Task: estimate the DFT-r2SCAN result for Y3Si2 in Immm, No. 71.
Answer: states at the Fermi level per eV per atom of its element (Y 4d) 0.81 and states at the Fermi level per eV per atom of its element (Si 3p) 0.13

Task: estimate the DFT-r2SCAN result for double perovskite IrYbSr2O6.
Answer: states at the Fermi level per eV per atom of its element (Sr 4d) 0.028, states at the Fermi level per eV per atom of its element (Yb 5d) 0.074, states at the Fermi level per eV per atom of its element (Yb 4f) 0.65, states at the Fermi level per eV per atom of its element (Ir 5d) 0.99 and states at the Fermi level per eV per atom of its element (O 2p) 0.11

Task: estimate the DFT-r2SCAN result for In2Ag8Cu in C2/m, No. 12.
Answer: states at the Fermi level per eV per atom of its element (Cu 3d) 0.084, states at the Fermi level per eV per atom of its element (Ag 4d) 0.044, states at the Fermi level per eV per atom of its element (In 5s) 0.11 and states at the Fermi level per eV per atom of its element (In 5p) 0.50

Q: What does DFT-r2SCAN give for U2PaNa3S6 in C2/m, No. 12?
A: The states at the Fermi level per eV per atom of its element (Pa 6d) is 0.11, the states at the Fermi level per eV per atom of its element (Pa 5f) is 1.61, the states at the Fermi level per eV per atom of its element (U 6d) is 0.33, the states at the Fermi level per eV per atom of its element (U 5f) is 0.42 and the states at the Fermi level per eV per atom of its element (S 3p) is 0.041.